## CoRuO2(BO3) (P21)
r2SCAN+U results
volume: 9.6 Å³/atom

## Cu$_{2}$RhSc (#28)
r2SCAN meta-GGA results
volume: 14.1 Å³/atom

## Ge$_{3}$La$_{3}$Sc (#55)
r2SCAN meta-GGA results
volume: 27.1 Å³/atom

## GeSe$_{3}$ (#64)
r2SCAN+rVV10 results
volume: 28.5 Å³/atom